First-principles data

Compound  Symmetry  Case  Functional  Result
alpha-Al2O3  R-3c  N on O's site next to a vacancy of O, charge 0, spin 1/2, about C1 symmetry, nucleus: Al with 5 O at 1.85 to 1.94 Å, with the most spin  PBEsol on HSE06 geometries  quadrupole coupling constant CQ(²⁷Al) 6.07 MHz; spin-up minus spin-down electron count in the atom's Voronoi cell 0.249 electrons
w-aluminium nitride  -  aluminum-site vacancy (V_{Al}), charge -1, spin 1, about Cs symmetry, nucleus: Al with 4 N at 1.87 to 1.93 Å, 1.87 Å from the atom with the most spin, mean of 2 alike  HSE06  quadrupole coupling constant CQ(²⁷Al) 6.29 MHz; EFG asymmetry parameter η 0.10; spin-up minus spin-down electron count in the atom's Voronoi cell -0.003 electrons; PAW-sphere s spin population of the atom -0.003 electrons; PAW-sphere p spin population of the atom -0.005 electrons; Nd↑ − Nd↓ in the atom's PAW sphere 0.003 electrons